Computed values

HSE06 run on As2 Cd1 Na4 in R-3m finished: calculated widest gap near the Fermi level = 1.050 eV, calculated gap between filled and empty levels = 1.050 eV